Calculated properties

MgZrN2 (space group R-3m) | r2SCAN | shear modulus of elasticity: 134 GPa | Young's modulus E: 325 GPa | Poisson's ratio ν: 0.21 | density: 5.20 g/cm^3 | B: 188 GPa | universal elastic anisotropy index: 0.74
V5Fe4Zn (space group P4/mmm) | r2SCAN | shear modulus of elasticity: 93.3 GPa | Young's modulus E: 223 GPa | Poisson's ratio ν: 0.20 | density: 6.85 g/cm^3 | B: 122 GPa | universal elastic anisotropy index: 0.15
tetragonal Co4TaTi5 (space group P4/mmm) | r2SCAN | shear modulus of elasticity: 78.6 GPa | Young's modulus E: 202 GPa | Poisson's ratio ν: 0.29 | density: 7.68 g/cm^3 | B: 158 GPa | universal elastic anisotropy index: 0.26
double perovskite CdO6Sr2W (space group P21/c) | r2SCAN | shear modulus of elasticity: 55.4 GPa | Young's modulus E: 146 GPa | Poisson's ratio ν: 0.32 | density: 6.90 g/cm^3 | B: 137 GPa | universal elastic anisotropy index: 0.14
hexagonal CuHfZn (space group P-6m2) | r2SCAN | shear modulus of elasticity: 50.0 GPa | Young's modulus E: 133 GPa | Poisson's ratio ν: 0.32 | density: 10.8 g/cm^3 | B: 120 GPa | universal elastic anisotropy index: 1.1
orthorhombic BaLa2Te4 (space group Pnma) | r2SCAN+rVV10 | shear modulus of elasticity: 19.8 GPa | Young's modulus E: 50.7 GPa | Poisson's ratio ν: 0.28 | density: 5.85 g/cm^3 | B: 38.5 GPa | universal elastic anisotropy index: 0.17
hexagonal Ru2Tm (space group P63/mmc) | r2SCAN | shear modulus of elasticity: 43.9 GPa | Young's modulus E: 122 GPa | Poisson's ratio ν: 0.39 | density: 12 g/cm^3 | B: 186 GPa | universal elastic anisotropy index: 0.15
monoclinic C6H6LiNO4 (space group P21/c) | r2SCAN+rVV10 | shear modulus of elasticity: 8.7 GPa | Young's modulus E: 23.5 GPa | Poisson's ratio ν: 0.34 | density: 1.62 g/cm^3 | B: 22.7 GPa | universal elastic anisotropy index: 1.3